DFT results

crystal & symmetry & system & theory & remark & result & experiment \\
\hline
W$_2$CuNiAl$_8$ & P4/mmm & - & SevenNet-l3i5 (machine-learned potential) & - & wavenumber of the lowest-lying optical phonon at the Brillouin zone centre (negative if imaginary) 64.94 1/cm & - \\
Sr2RuNbO6 & P4/mmm & +2% uniaxial strain along [001], other dimensions held & GGA-PBE & - & net magnetization 0.07 μB/atom & - \\
BiSb$_3$SeTe$_5$ & Imm2 & - & GGA-PBEsol & - & average volume per atom 30.2 Å³ per atom & - \\
CaBi$_3$ & Pm-3m & - & WC & doubtful & density of states N(E) averaged over approximately E$_F$ ± 0.2 eV 0.456 states/eV per atom; mean Fermi velocity ⟨v$_F$⟩ 9.690 10⁵ m/s & - \\
ordered Sn$_{0.5}$Si$_{0.5}$O$_2$ & Pmmm & at 5 GPa & HSE06@PBE & - & calculated bandgap 3.98 eV & - \\
Pd$_2$InP & Pmn2$_1$ & - & PET-OMAD-S (machine-learned potential) & - & average volume per atom 16.4 Å³ per atom & - \\
B1 ZnO & - & +2% uniaxial strain along [110] & PBE0@PBE & - & calculated bandgap 3.31 eV & unstrained ZnO (P63mc): band gap 3.2 eV (300 K) \\
HfGe$_3$Si$_2$N$_8$ & Pm & - & MACE-MPA-0 (machine-learned potential) & - & B$_0$ 174 GPa & - \\
wurtzite InAs & P6$_3$mc & - & MACE-MPA-0+D3(BJ) (machine-learned potential) & - & G$_{VRH}$ 22.02 GPa; Young's modulus (Voigt–Reuss–Hill average) 58.61 GPa; stiffness matrix element C11 87.58 GPa; stiffness matrix element C12 50.25 GPa; stiffness matrix element C13 32.82 GPa; stiffness matrix element C33 112.0 GPa & InAs (F-43m): shear modulus 28 GPa, Young's modulus 74 GPa \\
InGaS2 & P-6m2 & +1.5% uniaxial strain along [0001] & PBE+D3(BJ) & - & average volume per atom 24.1 Å³ per atom & - \\
As & - & free-standing 2D crystal & GGA-PBEsol & - & length of lattice vector a 3.731 angstrom; b 4.362 angstrom; mean distance to the closest neighbouring atom 2.454 angstrom; z$_{max}$ − z$_{min}$ of the atomic positions 2.401 angstrom; shortest As nearest-neighbour distance 2.454 angstrom; longest As bond length in the first coordination shell 2.508 angstrom & - \\
Ir2B3 & C2/m & +0.75% uniaxial strain along [001] & r²SCAN & - & longest B bond length in the first coordination shell 2.256 angstrom; mean ε$_{trans}$ -0.278 % & - \\